DFT results

LaTaN3 (C2/m) / r²SCAN / density: 8.11 g/cm³ / energy above competing phases: 89 meV/atom / cohesive energy: 6.59 eV/atom
K2BeF4 (dipotassium tetrafluoroberyllate) (Pnma) / r²SCAN / bulk modulus: 36 GPa